Computed values

When monoclinic PuTl2Se3 [P21/m] is calculated with r2SCAN+rVV10, the heat of formation is -1.0 eV per atom.